hexagonal Zr4AlC3 (space group P63/mmc, No. 194), start: r²SCAN by G₀W₀@r2SCAN → excited-electron lifetime at 2 eV from one-shot GW 10.1 fs, G₀W₀ IMFP for 2 eV electrons 4.3 nm, hot-hole lifetime at 2 eV (G0W0) 13.8 fs, inelastic scattering length of holes at 2 eV in the G0W0 approximation 3.9 nm, G₀W₀ IMFP for 5 eV electrons 0.8 nm
tetragonal PaCu4Al2 (space group I4/mmm, No. 139) by r2SCAN → volume 14.7 Å³/atom
rhombohedral ScPaS4 (space group R-3m, No. 166) by r2SCANh → electronic dielectric constant 9.66, lowest optical phonon frequency at Γ 70 cm-1, highest optical phonon frequency for q → 0 including the nonanalytic term 349 cm-1
rhombohedral Sb2Se2S(0001) surface (space group R-3m, No. 166) by r2SCAN+D4 → surface energy per unit area 0.13 J/m^2